DFT results

When the aqueous oxidation of the Ge-Ge bond of GeH2(GeH3)-GeH3 (a cluster model of germanium) by HOCl (3 further explicit waters, etchant at 1 mol/L, one-step oxidation) is calculated with ωB97M-V/C-PCM//B3LYP-D4 (remark: this method missed its lab check; the change with temperature is unreliable; B3LYP-D4 and ωB97M-V disagree, so the saddle may be misplaced; ωB97M-V's barriers for Ge and SiGe are far above those from measured etch rates), the log10 of the Eyring rate constant per bond (s⁻¹) at 80 °C and 1 M etchant is -11.4.
When a Zn atom (with a share of the trapped electrons; neighbours O at 2.02, 2.03 and 2.47 Å; nearest metal Zn at 2.41 Å; 2.78 Å from the defect) at interstitial H (charge -1; as a hydroxyl; nearest metals Ga at 2.5 Å, Ga at 2.5 Å, Zn at 2.5 Å, Zn at 2.6 Å and Zn at 2.8 Å) in amorphous Ga-Zn oxide (Ga:Zn = 1:1) is calculated with HSE06 ΔSCF on r2SCAN geometries (remark: not checked against measurements; a learned potential made the glass; metals trap two of the electrons, and in HSE06 such forms are almost never as stable as charge +1; without the cell's charged background, about 0.2 eV higher per unit of positive charge), the ΔE_B(Zn 2p) with respect to the pristine-film Zn average is -0.24 eV.
When the Al-vacancy pair (AlGa–VGa) in GaN (gallium nitride) (charge -1, spin 1, about C1 symmetry, nucleus: Ga with 4 N at 1.92 to 1.95 Å, 1.93 Å from the atom with the most spin) is calculated with PBEsol on HSE06 geometries (remark: the isotropic part lacks core polarization), the isotropic hyperfine parameter a(⁶⁹Ga) is -38.7 MHz and the Ga-69 dipolar hyperfine constant A_dip (A∥ = A_iso + 2A_dip) is 1.62 MHz.
When an As atom occupying a Cd lattice site (AsCd) in wurtzite cadmium sulphide is calculated with DD-RSH-CAM (remark: a further charge may be stable), the maximum stable charge state, q_max is 3 e and the minimum stable charge state is 0.00 e.
When C on O's site next to N on O's site in monoclinic ZrO2 in P21/c (charge +1, on the O site with 3 Zr at 2.05 to 2.16 Å, atom: Zr with 5 O at 2.11 to 2.18 Å, 1 N at 2.15 Å and 1 C at 2.34 Å, 2.2 Å from the defect) is calculated with r2SCAN meta-GGA, the Zr Bader charge q (ground state) is 2.47 e and the defect-induced change in the Bader charge on zirconium is -0.19 e.
We ran HSE06 + Boltzmann transport with a constant mean free path on scandium rhodium silicide (ScRhSi2) in Pnma, No. 62 (structure optimized with r2SCAN, axes chosen so that c > a > b) (remark: the same calculation in r2SCAN missed its lab check; may not be converged; so anisotropic that a polycrystal's value can lie far from the mean) and found that its low-field Hall coefficient R_0 for H ∥ a at T = 295 K is -10.7 ×10⁻¹⁰ m³/C, its normal Hall coefficient at 295 K (low field along b, negative for n-type conduction) is -4.32 ×10⁻¹⁰ m³/C, its ordinary part of the weak-field Hall coefficient at 295 K for H//c (R_H < 0 if electron-like) is 15.6 ×10⁻¹⁰ m³/C and its low-field ordinary Hall constant at 295 K, averaged over field directions (positive if hole-like) is 0.172 ×10⁻¹⁰ m³/C.
We ran RPBE//r2SCAN+rVV10 on the etch step CHF3(g) → CHF2 (on 1 Ge) + F (on 1 Ge) (CHF3 breaking its C-F bond) on bare Ge(100) slab with p(2×2) buckled dimer rows (1.28 nm^2 surface supercell) (remark: not checked against measurements) and found that its ΔE_ads before reaction (negative if bound) is 0.18 eV and its reaction energy relative to the separated reactants is -0.74 eV.
We ran r2SCAN+rVV10 on a surface O atom (bonded to Si, and to Si of the adsorbate; 0.9 Å below the adsorbate-free surface's top heavy atom) beside reacted SiH2(NEt2)2 (split into C4H12NSi (on O) and C4H10N (on Si)) on dried amorphous SiO2, with strained, exposed Si and 1.4 free OH per nm² (coverage 0.69 per nm²) (remark: one small patch, and a learned potential made the glass; the surface is metastable, as it has a lower form; other products may be lower) and found that its internuclear distance of the oxygen-silicon bond is 1.61 Å and its O–Si bond length to the adsorbate is 1.62 Å.
When the gas-phase dissociative ionization e⁻ + CH2Ph → C7H6⁺ (SMILES [CH]c1ccccc1) + H + 2 e⁻ (parent molecule: benzyl radical) is calculated with ωB97M-V//ωB97X-D3(BJ) (remark: not checked against measurements), the 0 K thermochemical threshold energy is 12.10 eV.
We ran ωB97M-V//ωB97X-D3(BJ) on the gas-phase dissociation SiCpH⁻ (rearranged) → SiH⁻ + Cp (remark: not checked against measurements) and found that its ΔE_diss(0 K) is 2.41 eV.
Experiment gives WC (P-6m2) a = 2.903, c = 2.833 Å (hexagonal). We ran DFT (PBEsol) on WC (tungsten carbide) in P-6m2, No. 187 (WC-type) and found that its unit cell dimension a is 2.899 Å and its unit-cell edge length c is 2.828 Å.
We ran PBEsol + Landauer transport on nickel replacing molybdenum at a (112)[1-10] symmetrical tilt boundary in C11b MoSi2 (GB solute coverage = 1.22 atoms nm⁻²) (remark: the same calculation in r2SCAN missed its lab check on pure metals' clean boundaries; the functionals differ widely on the added resistance; may not be converged; sensitive to the cell, as the crystal has few channels) and found that its added area-specific resistance vs. the undoped boundary is 0.7 fΩ m², its RA is 14.4 fΩ m², its average electron reflection coefficient is 67.6 % and its area-normalized Landauer conductance is 0.04682 ×10¹⁵ S/m².
We ran r2SCAN+rVV10 on the reaction C5H5* + H* → CpH (ligand's removal by adsorbed hydrogen; following CpH → C5H5* + H*) on bare W(110) (1.13 nm² cell) (remark: not checked against measurements) and found that its net reaction energy to the desorbed, separated products is 3.69 eV, its reaction energy with products still adsorbed is 0.80 eV and its energy of desorption of the gaseous product is 2.89 eV.
When RuCp2 adsorbed on fluorinated α-Al2O3(0001), with 15.3 bridging F per nm² (associative (non-dissociative) adsorption at 0.73 nm⁻²) is calculated with RPA+rSE@PBEsol//r2SCAN+rVV10 (remark: not checked against measurements), the adsorbate binding energy E_b (more negative = stronger binding) is -0.36 eV.
We ran binary-encounter-Bethe (BEB) theory on Hartree-Fock orbitals with an ωB97M-V threshold on gaseous OCH2CF3 (name: 2,2,2-trifluoroethoxyl radical) (remark: not checked against measurements) and found that its E(σ_max) for electron-impact ionization is 114 eV.
When Al,F-codoped polar orthorhombic HfO2 (Pca2₁) with Al on 12.5% of cation sites and F on 6.25% of anion sites (zero stress, one Hf28Al4O60F4 special quasirandom structure (SQS)) is calculated with DFT-LDA (remark: a more distorted form of the stress-free polar phase is lower), the mean static k value at fixed strain is 21.0, the static relative permittivity ε_r along the long axis a at constant strain is 18.2, the low-frequency dielectric constant along [010], clamped cell is 21.4 and the clamped static relative permittivity along the polar axis c is 23.5.
We ran PBE0-D4//rev-vdW-DF2 on the sublimation Zr2(dmap)2(OiPr)6(s) → Zr2(dmap)2(OiPr)6(g) (disordered molecular crystal modeled as ordered, space group P-1, 2 formula units in the primitive cell) (remark: the same calculation in rev-vdW-DF2 missed its lab check on differences between like compounds) and found that its sublimation energy excluding zero-point and thermal contributions is 129.2 kJ mol⁻¹, its enthalpy of sublimation at 298 K, estimated as the static sublimation energy minus 2RT is 124.3 kJ mol⁻¹ and its D4 term of the sublimation energy excluding zero-point and thermal effects is 159.2 kJ mol⁻¹.
In experiments on Si (Fd-3m), the defect level below the conduction band is 0.142 eV (for N, donor, implanted at 625 C, possibly interstitial N). We ran HSE06 hybrid DFT on interstitial N in diamond cubic Si in Fd-3m (in its lowest form at each charge) and found that its donor level (0/+1) above E_v is 0.49 eV, its shift per unit pressure of the (+1/0) defect level measured from the valence band edge, E_T − E_V is -11 meV/GPa and its pressure derivative of the (+1/0) level depth below the conduction-band minimum is -7 meV/GPa.
We ran PBEsol ΔSCF on r2SCAN+rVV10 geometries on a surface Ti atom (bonded to 5 N, and to Cl of the adsorbate; 0.1 Å below the adsorbate-free surface's top heavy atom; one of 2 alike) beside reacted SiH2Cl2 (split into ClH2Si (on Ti) and Cl (on Ti)) on bare TiN(100) (coverage 0.86 per nm²) (remark: its lab check passed, but had no case like this; its calibration, in a metal, may not carry over; other products may be lower) and found that its BE(Ti 2p3/2) relative to the Fermi edge with single-line experimental calibration is 454.95 eV.
When the aqueous equilibrium [TeOF3(OH)2]⁻ ⇌ [TeO2F3(OH)]²⁻ + H⁺ is calculated with PBE0-D3(BJ)/SMD//B3LYP-D4 with no outer waters and a literature proton hydration energy (remark: the same calculation in ωB97M-V/SMD missed its lab check; the method's mean absolute error on like measurements is 4.1 log units), the −log K_a at 25 °C is 10.7.
We ran optB88-vdW//rev-vdW-DF2 on SiI2CH2CHCH2 on Ni/Si-terminated NiSi(111) (remark: the same calculation in rev-vdW-DF2 missed its lab check) and found that its formation energy with CH4(g), SiH4(g), HI(g) and H2(g) as reference species is -1.22 eV.
We ran HSE06 hybrid DFT on wz-AlN:Li,Si with 2.08% Li and 4.17% Si as percentages of all cation sites (zero stress, one Al45Si2LiN48 special quasirandom structure (SQS)) (remark: this method missed its lab check) and found that its calculated band gap (counting any defect levels) is 4.79 eV.
When the gas-phase protolysis RuCp2 + HCl → RuCpCl + CpH is calculated with PBE0-D3(BJ)//ωB97X-D3(BJ) (remark: the same calculation in ωB97M-V missed its lab check on transition metals' reaction enthalpies), the heat of reaction ΔH at 298 K is 194.3 kJ mol⁻¹.
When gaseous SiCl⁺ (singlet, cation of: chlorosilylidyne radical) is calculated with ωB97X-D3(BJ), the E_ZPE is 0.043 eV and the harmonic wave number ν̃_harm is 689 cm-1.